* monoclinic Ta2WC3 (space group C2/m, No. 12), -0.5% (001) biaxial strain: PBEsol lattice constant a 13.51 Å, lattice constant b 3.104 Å, lattice constant c 6.241 Å, density 15.15 g/cm³, mean distance to the nearest neighbour 2.187 Å, shortest distance from C to its first shell of neighbours 2.184 Å
* 21R-silicon carbide, uniaxial strain ε = -0.75% along [0001]: PBEsol mean electron mass 0.44 electron masses [expt.: unstrained SiC (α, wurtzite, P63mc): electron mass 0.6 m_e]
* BiSbI6, sheet: HSE06 electron affinity 3.94 eV
* monoclinic NiV2S4 (space group C2/m, No. 12), [100], [010] shear strain component = +3.38%: PBE mean distance to the nearest neighbour 2.314 Å, shortest distance from V to its first shell of neighbours 2.300 Å, longest distance from V to its first shell of neighbours 2.861 Å
* monoclinic ordered Si0.5Ge0.5 (space group Pm, No. 6): MACE-MPA-0 (machine-learned potential) volume 21.7 Å³ per atom
* BaHfGeCl (space group R3m): PBE volume 27.4 Å³ per atom
* orthorhombic Hf2ZrTiO8 (space group Cmmm, No. 65), +2.4% (010) biaxial strain: PBEsol lowest optical phonon at the zone centre (negative if imaginary) -97.84 cm⁻¹, mean electronic relative permittivity 5.579, long-wavelength refractive index (mean over directions) 2.362
* tetragonal Pb3Ti2SiO9 (space group P4/mmm, No. 123): revPBE hole mass (harmonic mean over directions) 0.462 m_e
* monoclinic InGaPAs (space group Cm, No. 8): revPBE+D3(BJ) energy of formation -0.19 eV per atom
* Mg2LaTe3F (space group P-6m2), +2.4% biaxial strain in the (0001) plane: PBEsol lowest optical phonon at the zone centre (negative if imaginary) 62.10 cm⁻¹
* orthorhombic Ba2BiTaO6 (space group Pmm2, No. 25): mBJ (remark: doubtful) hole mass (harmonic mean over directions) 1.157 m_e
* 15R-zinc sulphide, -2% (0001) biaxial strain: PET-OMAD-S (machine-learned potential) energy relative to the unstrained cell 7.832 meV/atom, mean in-plane stress, positive in tension -3.311 GPa